Calculated properties

formula	space group	system	method	energy of formation [eV]
HfSSe	P3m1	neutral selenium vacancy defect, 27-atom supercell, referenced to the pure elements	PET-OMat-S+D3(BJ) (machine-learned potential)	3.12